Computed values

1. Al<sub>4</sub>PAs<sub>3</sub> [P-43m]: PBEsol (remark: doubtful) average electronic part of the relative permittivity 9.226, directionally averaged long-wavelength refractive index 3.038
2. YRbOSe [Pmm2]: PBEsol (remark: doubtful) average electronic part of the relative permittivity 3.960
3. LiOH [P4/nmm], uniaxial strain ∥ [100]: +1.5%: LDA average electronic part of the relative permittivity 2.425, directionally averaged long-wavelength refractive index 1.557 [lab value: unstrained LiOH (P4/nmm): refractive index 1.464]
4. CuAuRb<sub>2</sub>O<sub>2</sub> [C2/m], same cell size and shape as Cs<sub>2</sub>AuCuO<sub>2</sub>: PBEsol (remark: doubtful) average electronic part of the relative permittivity 4.000, directionally averaged long-wavelength refractive index 2.000